Calculated properties

amorphous TiO2 with 4.1 OH per 100 Å² of surface, reaction O-H* + Si(nPr)(OMe)3 → O-Si(nPr)(OMe)2* + MeOH (Si(nPr)(OMe)3 = trimethoxy(propyl)silane), in-plane cell area 1.46 nm², pressure of the gas 10 Pa | transition-state theory on rev-vdW-DF2//r2SCAN+rVV10 (remark: this method missed its lab check on sticking probabilities; one patch of a glass that a learned potential made; the saddle covers only part of the step; the saddle may be that of another motion) | log10(r_net / s⁻¹) per site at 150 °C, competing reactions neglected 1.2 | log10(r_net / s⁻¹) per site at 250 °C, competing reactions neglected 0.2 | log10(r_net / s⁻¹) per site at 350 °C, competing reactions neglected -0.4 | log10(r_net / s⁻¹) per site at 450 °C, competing reactions neglected -0.9
Cl-terminated α-cristobalite SiO2(101) (4.9 Cl/nm²), reaction MoOCl4 → MoOCl4* (with its Mo=O added across a bond of the surface's Si, which opens), in-plane cell area 1.63 nm², pressure of the gas 10 Pa | transition-state theory on rev-vdW-DF2//r2SCAN+rVV10 (remark: this method missed its lab check on sticking probabilities; the product can fall back, so it assumes a further step that takes 1 s; with estimated vibrations) | log10(r_net / s⁻¹) per site at 150 °C, competing reactions neglected -34.1 | log10(r_net / s⁻¹) per site at 250 °C, competing reactions neglected -30.2 | log10(r_net / s⁻¹) per site at 350 °C, competing reactions neglected -27.5 | log10(r_net / s⁻¹) per site at 450 °C, competing reactions neglected -25.6
bare Cu(111), reaction [C2F3O2]* + Ru(tmm)(CO)3 → [C2F3O2]Ru(tmm)(CO)2* + CO (Ru(tmm)(CO)3 = tricarbonyl(trimethylenemethane)ruthenium) at a full inhibitor layer of CF3COOH (bound by CF3COOH → C2O2F3* + ½ H2; 6.1 per nm²), less one molecule per cell,, 1.48 nm² cell, gas at 10 Pa | transition-state theory on optB88-vdW//r2SCAN+rVV10 (remark: not checked against measurements; a higher saddle may lie on the way; no saddle was found; the products lie above the transition state; with estimated vibrations) | log10(r_net / s⁻¹) per site at 150 °C, competing reactions neglected -19.7 | log10(r_net / s⁻¹) per site at 250 °C, competing reactions neglected -16.1 | log10(r_net / s⁻¹) per site at 350 °C, competing reactions neglected -13.6
amorphous HfO2 with 6.7 OH per 100 Å² of surface, reaction C3H4F3S* → C3H3F3 + S* + H* at a full inhibitor layer of CF3C2H4SH (bound by CF3C2H4SH + OH* → C3H4SF3* + H2O; 3.3 per nm²), in-plane cell area 1.19 nm² | transition-state theory on rev-vdW-DF2//r2SCAN+rVV10 (remark: r2SCAN+rVV10 missed its lab check on layers' densities and losses; one patch of a glass that a learned potential made; the loss may only thin the layer; with estimated vibrations) | log10(r_net / s⁻¹) per site at 150 °C, competing reactions neglected -8.3 | log10(r_net / s⁻¹) per site at 250 °C, competing reactions neglected -4.3 | log10(r_net / s⁻¹) per site at 350 °C, competing reactions neglected -1.6 | log10(r_net / s⁻¹) per site at 450 °C, competing reactions neglected 0.4